DFT results

TaNbSe3 [P21/m] by r2SCAN+rVV10 → volume 20.2 Å³ per atom
AgCuZnGeTe4 [I-4] by DFT (r2SCAN) → volume 28.8 Å³ per atom